Task: estimate the PBE0-D3(BJ)//ωB97X-D3(BJ) result for the YCl<sub>3</sub>···CH<sub>3</sub> pre-reaction complex for gas-phase abstraction leading to YCl<sub>2</sub> + CH<sub>3</sub>Cl (total electron spin 1/2) (remark: not checked against measurements).
Answer: 298 K enthalpy referenced to the isolated reactants -51.3 kJ/mol

Task: estimate the PBEsol result for the band of the bend of OH bonded to two Al and Ru (the lower in wavenumber of 2 such; one mode per cell) at the reacting site after the step Ru(chd)(CO)3 → Ru(chd)(CO)2* + CO (chd = 1,3-cyclohexadiene) on hydroxyl-terminated α-Al<sub>2</sub>O<sub>3</sub>(0001) (15.3 μ-OH/nm²) (cell covering 1.4 square nanometres) (remark: not checked against measurements; the product may have lower forms).
Answer: surface-normal component of the infrared intensity per cell 0.7 km/mol

Task: estimate the r2SCAN result for antipolar orthorhombic (Pbca) HfO2 with La on 9.38% of the cation sites and P on 9.38% of the cation sites (stress-free, one quasi-random Hf26La3P3O64 cell) (remark: not checked against measurements).
Answer: relative energy (monoclinic phase = 0) 91.7 meV per formula unit

Task: estimate the RPBE + harmonic transition-state theory result for He migration by the interstitial mechanism in Co (P63/mmc) (ferromagnetic, in the slowest direction, within the (001) plane) (remark: not checked against measurements; rough, as the barrier is comparable to kT; most of the impurity would be trapped at vacancies, so a measured diffusivity would be lower).
Answer: log₁₀[D(100 °C)/(m² s⁻¹)] -8.5, log₁₀[D(400 °C)/(m² s⁻¹)] -7.7, log₁₀[D(800 °C)/(m² s⁻¹)] -7.4, activation energy for diffusion from the Arrhenius slope at 400 °C 0.13 eV and log₁₀ of the diffusivity prefactor in m²/s at 400 °C -6.8

Task: estimate the r2SCAN on HSE06 geometries result for the (S<sub>O</sub> + V<sub>O</sub>) complex in alpha-quartz SiO<sub>2</sub> (charge -1, spin 1/2, about C1 symmetry, nucleus: Si with 3 O at 1.62 to 1.63 Å and 1 S at 2.07 Å, 3.59 Å from the atom with the most spin) (remark: a lower, rearranged state exists; the isotropic part lacks core polarization).
Answer: ²⁹Si Fermi contact term -26.0 MHz and anisotropic part b of the silicon-29 hyperfine interaction (where A∥ = a + 2b) -1.55 MHz

Task: estimate the r2SCAN result for interstitial H at the perfect screw dislocation in InP (No. 216) (Burgers vector 1/2⟨110⟩, line along ⟨110⟩, core structure: glide set, reconstructed with a double period, one defect per 16.7 Å of line).
Answer: nearest-neighbor distance of H at the dislocation core, charge state +1 1.98 Å, Löwdin charge on H at the dislocation core in charge state +1 -0.16 e, distance from the dislocation core center to the most stable site, q = +1 1.1 Å and percentage excess in Voronoi volume, in the pristine core, at its preferred site in charge state +1 2.2 %

Q: What does rev-vdW-DF2//r2SCAN+rVV10 give for the reaction O-H* + InI3 → O-InI2* + HI (first ligand exchange) on hydroxylated bixbyite In2O3(111), with 3.4 bridging OH per nm² (1.78 nm² cell) (remark: r2SCAN+rVV10 missed its lab check on barriers; a barrierless path may exist; a lower path may exist; no saddle was found)?
A: The forward reaction barrier from the adsorbed state is 2.00 eV.

Q: What does r2SCAN ΔSCF on r2SCAN+rVV10 geometries give for a surface O atom (bonded to 5 La; 3.3 Å below the adsorbate-free surface's top heavy atom) beside the adsorbed product of the step O-AlCl2* + H2O → O-AlCl(OH)* + HCl (earlier: AlCl3 monomer binds at O-H and loses Cl as HCl) on hydroxylated hexagonal La<sub>2</sub>O<sub>3</sub>(0001) surface at a coverage of 10.0 OH nm⁻² (θ = 0.83 nm⁻²) (remark: its lab check passed, but had no case like this; one of several forms of this termination; the surface is metastable, as it has a lower form; the substrate's O line converged slowly; the product may have lower forms)?
A: The O 1s CLS in the initial-state approximation, relative to the substrate peak is -0.30 eV.

Task: estimate the rev-vdW-DF2 result for HBr on clean IrO<sub>2</sub>(110) (coverage 0.83 per nm², reacted: split into Br (on Ir) and H (on O), 1 Br-H bond opened) (remark: the thin slab distorts).
Answer: closest bonding distance of adsorbate Br to surface Ir 2.45 Å

Task: estimate the HSE06//r2SCAN+rVV10 result for the removal of one surface atom as H2O(g) on fluorinated monoclinic-phase HfO<sub>2</sub>(-111) in a rearranged configuration with surface fluorine, at an adsorbed HF loading of 1.5/nm² (simulation cell with a 1.31 nm² cross-section parallel to the surface) (remark: not checked against measurements; a rebuilt layer, which a real surface needn't reach; an upper bound).
Answer: energy of removal at the most favourable site found, using surface ligands where any are needed 1.20 eV

Task: estimate the DD-r2SCAN result for Ir on Ti's site in rutile TiO2 (P42/mnm) (net spin 1 μB at charge 0 and 0 μB at charge -1) (remark: depends on the cell's size; such values missed their lab check).
Answer: Franck–Condon relaxation energy in charge state 0 after a vertical transition from charge state -1 0.64 eV, S (q = 0, from the q = -1 geometry) 13, 1D effective phonon energy ħΩ, charge 0, 0/-1 CCD 36 meV, Franck–Condon relaxation energy in charge state -1 after a vertical transition from charge state 0 0.63 eV, S (q = -1, from the q = 0 geometry) 13 and 1D effective phonon energy ħΩ, charge -1, 0/-1 CCD 36 meV

Task: estimate the LAK on r2SCAN geometries result for an O atom (bonded to 1 In and 2 Ga; 3.67 Å from the defect) at interstitial H (charge +1; as a hydroxyl; nearest metals Ga at 2.3 Å, Ga at 2.6 Å, Ga at 2.8 Å, Ga at 2.8 Å and Ga at 2.8 Å) in amorphous In-Ga oxide (In:Ga = 1:5) (remark: such values missed their lab check; a learned potential made the glass; the sign means little, as η is near 1).
Answer: ¹⁷O quadrupolar coupling constant C_Q -4.48 MHz

Q: What does ωB97X-D3(BJ) give for the PtH<sub>2</sub>(CO)<sub>2</sub>···AlH<sub>2</sub>Cl product complex formed by gas-phase ligand exchange between PtHCl(CO)<sub>2</sub> and AlH<sub>3</sub> (singlet state)?
A: The Pt–Cl distance (bond broken in the reaction) is 3.89 Å, the Mayer bond order of the Pt–Cl bond broken in the reaction is 0.00, the Al–H distance (bond broken in the reaction) is 1.83 Å, the Mayer bond order of the Al–H bond broken in the reaction is 0.44, the distance between the Pt and H atoms that become bonded in the reaction is 1.76 Å and the Mayer bond order of the Pt–H bond formed in the reaction is 0.46.

Q: What does PBEsol give for migration of H interstitials along the (131) twin boundary in TiSi<sub>2</sub> with the C54 structure (a < b < c) (remark: not checked against measurements)?
A: The segregation energy relative to the same defect in bulk TiSi<sub>2</sub> (negative = favourable) is -0.33 eV.

Q: What does PBEsol on r2SCAN geometries give for Pd<sub>i</sub> in W<sub>2</sub>N (No. 141) (remark: not checked against measurements; the host's order may not be its lowest; a lower, disordered structure isn't counted)?
A: The dissolution energy of Pd, referenced to bulk Pd is 5.24 eV.

Q: What does r2SCAN give for an H on metal at an O vacancy holding one H (charge +1) in amorphous indium gallium oxide with an atomic In:Ga ratio of 3:1 (remark: such values missed their lab check, which had only other elements; a learned potential made the glass; some sites aren't minima in HSE06; some sites include a lasting rearrangement of the glass)?
A: The ²H quadrupole coupling e²qQ/h (C_Q), average magnitude over 24 sites is 0.047 MHz, the ²H nuclear quadrupole coupling constant C_Q (absolute value, minimum over 24 sites) is 0.023 MHz, the max. absolute ²H QCC (C_Q, 24 sites) is 0.082 MHz, the 1σ variation over 24 sites in the unsigned ²H NMR quadrupolar coupling C_Q is 0.018 MHz, the mean absolute value of C_Q(H-2) over the 9 sites bonded to 2 In is 0.040 MHz and the mean absolute value of C_Q(H-2) over the 5 sites bonded to 3 In is 0.029 MHz.